crystal & symmetry & system & functional & remark & result \\
\hline
antiparallel-stacked HfS$_2$ bilayer in the AbC AcB configuration & - & layers pressed together at 4 GPa, registry given from bottom to top, anions as capital letters & optB86b-vdW & not checked against measurements & calculated band gap 1.1 eV \\
gaseous Mn(OH)(CO)3 & - & name: tricarbonyl(hydroxo)manganese & binary-encounter-Bethe (BEB) theory on Hartree-Fock orbitals with an ωB97M-V threshold & not checked against measurements; its ionization threshold is unsure; Hartree-Fock's electronic state may differ from DFT's & peak total electron-impact ionization cross section 12.2 Å²; electron energy at the peak of the ionization cross section 104 eV \\
Ru & P6$_3$/mmc, hexagonal & Ga substituting for Ru at an ⟨a⟩-type edge dislocation on the prismatic plane, b = 1/3⟨11-20⟩, ξ ∥ [0001], gliding on (1-100), periodic images of the defect 8.5 Å apart along the line & RPBE on PBEsol geometries & the same calculation in r2SCAN missed its lab check in other metals & binding energy to the dislocation (positive if they attract) 1.08 eV \\
β-N$_4$Si$_3$ & - & Fe interstitial defect (Fe$_{i}$), charge 0, spin 1, about S6 symmetry, nucleus: N with 3 Si at 1.73 Å, 3.3 Å from the atom with the most spin, mean of 6 alike & PBEsol on HSE06 geometries & - & isotropic ¹⁴N hyperfine coupling a -1.72 MHz; axial ¹⁴N hyperfine coupling b (A∥ = a + 2b) 0.13 MHz; quadrupole coupling eQVzz/h of ¹⁴N -2.19 MHz; net spin on the atom (in its Voronoi cell) -0.011 electrons \\
gaseous TiCl3(SMe) & - & name: trichloro(methanethiolato)titanium & ωB97M-V//ωB97X-D3(BJ) & not checked against measurements; unsure, as CCSD(T) disagrees & adiabatic electron affinity 2.86 eV; anion vertical detachment energy 3.21 eV \\
gaseous PtF & - & name: platinum monofluoride & binary-encounter-Bethe (BEB) theory on Hartree-Fock orbitals with an ωB97M-V threshold & not checked against measurements; its ionization threshold is unsure; Hartree-Fock's electronic state may differ from DFT's & peak total electron-impact ionization cross section 7.31 Å²; electron energy at the peak of the ionization cross section 88 eV \\
Pt-Al compound PtAl & P2$_1$3, cubic & free-standing (111) slab, 0.84 nm thick,, asymmetric slab of 12 atomic layers, Pt-terminated top surface cut 0.87 Å above the next Al layer & PBEsol on rescaled r²SCAN geometries & not checked against measurements & excess energy over the bulk crystal (0 K) 0.448 eV/atom; excess energy per nominal surface area (0 K) 2.10 J/m² \\
Σ11 (110)/(-7 -7 12)[1-10] asymmetric tilt grain boundary in bcc W & - & - & RPBE & the same calculation in r2SCAN missed its lab check & grain boundary energy 2.481 J/m² \\
amorphous InGaZnO4 with 6.9 OH per nm² & - & N atom (bonded to 2 C and Zr; accepting an H bond from O; one of 3 alike) of intact adsorbed Zr(NMe2)4, coverage 0.86 per nm² & HSE06 ΔSCF on r²SCAN+rVV10 geometries & its lab check passed, but had no case like this; one small patch, and a learned potential made the glass; the surface is metastable, as it has a lower form; at best metastable, as a reacted form is lower & core-level N 1s binding energy (from the vacuum level of the adsorbate-free surface, calibrated to one measured line) 402.72 eV \\
gas-phase dissociative electron attachment e⁻ + RuCpH → RuCp⁻ + H & - & - & CCSD(T)//ωB97X-D3(BJ) & not checked against measurements; some of this molecule's thresholds have a large triples correction; a ground state's spin is unsure & thermochemical threshold energy at 0 K 2.75 eV \\
SiMe4 adsorbed on a free monolayer of h-BN & - & coverage 0.74 per nm², intact & HSE06-D3//r²SCAN+rVV10 & not checked against measurements & adsorption energy (negative if bound) -0.38 eV \\
gas-phase reaction Al(N(CH3)2)2(CH3O) → AlH(N(CH3)2)2 + HCHO & - & - & ωB97M-V//PBE0-D3(BJ) & not checked against measurements & reaction enthalpy at 298 K 207.7 kJ/mol \\
Rh-Al compound RhAl & Pm-3m, cubic & free-standing (110) slab, 1.05 nm thick,, thickness: 5 atomic layers, top-side adsorbate: ordered O at 8 atoms/nm², temperature: 300 K, transport direction: [001] & PBEsol on rescaled r²SCAN geometries & not checked against measurements & ballistic conductance per width 8.37 G₀/nm; ballistic conductance per cross-sectional area 0.617 ×10¹⁵ S/m²; ratio to the bulk's ballistic conductance per area 1.28; ratio to the bulk's conductivity (at the same constant relaxation time) 0.900; ratio to the clean film's ballistic conductance (along the same crystal direction) 0.916 \\
hydroxylated monoclinic HfO$_2$(-111) slab carrying 2.3 bridging and 2.3 terminal OH groups per square nanometer & - & band of the Hf-O stretch of OH bonded to Hf (mixed with the torsion of OH bonded to Hf; one mode per cell) at the reacting site before the step OH* + EtSH → SEt* + H2O, supercell cross-section 1.3 nm² & GGA-PBEsol & not checked against measurements & infrared intensity (per cell, field normal to the surface) 31 km/mol \\
vacancy-compensated Mg-doped Pca2₁ ZrO$_2$, Mg on 3.12% of cation sites and vacancies on 1.56% of O sites & - & (111)-oriented film at 0% epitaxial strain, biaxial, one Zr$_{31}$MgO$_{63}$ special quasirandom structure, uniform switching through the Pbcm phase, oxygen ions passing through the cation planes & GGA-PBEsol & the same calculation in r2SCAN+rVV10 missed its lab check; real films switch at far lower fields & intrinsic coercive field from the path's steepest slope (forward) 14.7 MV/cm; intrinsic coercive field from the path's steepest slope (backward) 14.1 MV/cm \\
tetragonal Hf$_{0.5}$Zr$_{0.5}$O$_2$ (P42/nmc) whose cation sites are 6.25% Gd and 6.25% Sc and whose O sites are 3.12% vacant for charge compensation & - & cell and ions relaxed to zero stress, single Hf$_{14}$Zr$_{14}$Gd$_2$Sc$_2$O$_{62}$ SQS cell & r²SCAN+rVV10 & not checked against measurements; the tetragonal cell is distorted, and is tetragonal only on average & Hill bulk modulus 199 GPa; Hill shear modulus 78 GPa \\
α-Al$_2$O$_3$ & - & substitutional C on the O site (C$_{O}$), charge state -1, 1 unpaired electron, free-carrier scattering neglected, defect concentration 1 × 10²⁰ cm⁻³ & PBEsol (partly with r²SCAN force constants) + T-matrix and Boltzmann transport & the same calculation in r2SCAN missed its lab check on dopants that give free carriers; the defect's scattering is probably a little low; leaves out scattering by the defect's spin or reorientation & mean phonon-defect scattering rate (2 THz) 0.13 ns⁻¹; mean phonon-defect scattering rate (3 THz) 0.68 ns⁻¹; mean phonon-defect scattering rate (4 THz) 2.3 ns⁻¹; mean phonon-defect scattering rate (6 THz) 27 ns⁻¹; mean phonon-defect scattering rate (8 THz) 71 ns⁻¹; mean phonon-defect scattering rate (12 THz) 94 ns⁻¹ \\
a free-standing (100) film of 16 cation layers cut from tetragonal (P42/nmc) Hf0.5Zr0.5O2 & - & indexed on a 3.6 × 3.6 × 5.2 Å cell, Hf and Zr in alternate planes, bare & r²SCAN+rVV10 & not checked against measurements & effective coordination number in cation layer 7 (counted from the surface, mean of both faces) 6.6; effective coordination number in cation layer 8 (counted from the surface, mean of both faces) 6.7 \\
indium zinc oxide (amorphous, 5 In per 1 Zn) & - & hydroxyl's O at interstitial H (charge +1) & LAK on r²SCAN geometries & such values missed their lab check; a learned potential made the glass & size of the quadrupole coupling C_Q of ¹⁷O (mean over 8 sites) 5.16 MHz; size of the quadrupole coupling C_Q of ¹⁷O (lowest of 8 sites) 4.54 MHz; size of the quadrupole coupling C_Q of ¹⁷O (highest of 8 sites) 6.79 MHz; scatter (1σ) of the size of the quadrupole coupling C_Q of ¹⁷O (over 8 sites) 0.84 MHz \\
AlH(CH$_3$)(ads) → Al(CH$_3$)(ads) + H(ads) on CoAl(110) with mixed Al/Co termination & - & - & r²SCAN+rVV10//rev-vdW-DF2 & the same calculation in rev-vdW-DF2 missed its lab check; the slab's lower magnetic state isn't used & activation barrier from the adsorbed reactant 0.04 eV \\
amorphous In-Ga-Zn-O (In:Ga:Zn = 1:3:2) & - & Ga atom (bonded to 5 O; to 4 O without the defect; 3.64 Å from the defect) at an O vacancy (charge 0; the missing O was bonded to 2 In and 1 Ga; nearest metals Ga at 1.6 Å, In at 1.7 Å, In at 2.2 Å, Zn at 2.7 Å and Ga at 2.7 Å) & r2SCAN meta-GGA & not checked against measurements; a learned potential made the glass; with the core hole its sign may differ & initial-state Ga 1s binding-energy shift (relative to its element's mean in the defect-free film) 0.36 eV; initial-state Ga 1s binding-energy shift (relative to the same atom without the defect) 0.14 eV \\
asymmetric (-1 -1 0)/(1 4 -3) GB with 93° misorientation in FeB-type TiSi & - & - & r2SCAN meta-GGA & a lower structure may exist & radius of the largest interstitial hole, to the nearest nucleus 2.14 Å \\
the transition state of the gas-phase addition MoO2I2 + HI → MoO(OH)I3 & - & singlet path & ωB97X-D3(BJ) & - & H-I distance (breaking bond) 1.89 Å; H-I Mayer bond order (breaking bond) 0.52; Mo-I distance (forming bond) 3.21 Å; Mo-I Mayer bond order (forming bond) 0.48; H-O distance (forming bond) 1.22 Å; H-O Mayer bond order (forming bond) 0.41 \\
H-saturated Si$_{0.5}$Ge$_{0.5}$(100)-(2×1) with one H per dimerized surface atom & - & gain peak (mostly the umbrella of CH3 bonded to Si) in the infrared difference spectrum (after less before, reacting groups only, field normal to the surface, 20 cm-1 line width) of the step Si-H* + SiMe3(NMe2) → Si-SiMe3* + HNMe2, supercell cross-section 1.2 nm² & r²SCAN+rVV10 & not checked against measurements; this method's intensities are noisy on Si and Ge, and weak ones by twofold or more; one random arrangement of the alloy; the product may have lower forms & infrared intensity gained (per cell, as that of one line of the same height) 4.8 km/mol \\